Calculations on a (01-12)-oriented surface of Ba-Mg compound Ba2Mg17 (space group R-3m) (Ba termination above Mg) with r2SCAN yield a work function Φ of 3.07 eV.
With r2SCAN+U, we obtain for MnP2O6 (space group C2/c) an energy above hull (E_hull) of 0.0 meV per atom and a crystal density of 3.09 g/cm3. Experimentally, MnP2O6 (amorphous) has a density of 2.92 g/cm³ (melt-quenched glass).
Calculations on a substitutional N impurity at the O site in barium indium oxide BaIn2O4 (space group P2_1/c) (crystallographic site 4e, x/a = 0.46, y/b = 0.6, z/c = 0.19) with HSE06 yield a triple donor level (+3/+2) above Ev of 1.21 eV, a triple donor level (+3/+2) below Ec of 1.57 eV, an acceptor level (0/−1) above Ev of 1.62 eV and an acceptor level (0/−1) below Ec of 1.16 eV.
With r2SCAN, we obtain for the (001) surface of CuAu-ordered CuInS2 (space group P-4m2) (ending in half a plane of Cu over S) a vertical relaxation of surface copper (negative towards the centre of the slab) of -1.06 angstrom.